Computed values

crystal  case  method  remark  shortest O-Re bond length between adsorbate and surface [Å]  largest change in d(O–O) from the free to the adsorbed molecule [Å]
O3 adsorbed on bare Re(0001)  coverage 0.95 per nm², intact  r2SCAN+rVV10  at best metastable, as a reacted form is lower in r2SCAN+rVV10  1.92  0.172